Calculated properties

PBE0-D3(BJ) on r2SCAN+rVV10 geometries gives the reaction In-O + NH3 → In-NH2 + H-O of one molecule with one In-O bond in amorphous-phase InGaZnO4 (one reaction site selected for a low transition state, bond length 2.12 Å, 6 O on the attacked In, 1 Zn and 2 In on the leaving O, angles to that bond at O of 116° and 138°) (remark: the same calculation in r2SCAN+rVV10 missed its lab check on reaction energies; a learned potential made the glass; other bonds change too; the search is unsure in glasses with a metal) a net reaction energy E_rxn (reference: molecule in vacuum and empty glass matrix, negative values favorable) of 0.34 eV.

rev-vdW-DF2 predicts that the reaction AlCpI2* → AlI2* + (Cp)* on Al-terminated NiAl(100) (remark: this method puts whole depositions too far uphill; an adsorbate's ring lies on the surface, and has nearly left its metal; an adsorbate has partly split) has a reaction energy E_rxn, non-interacting separate adsorbates of -0.61 eV.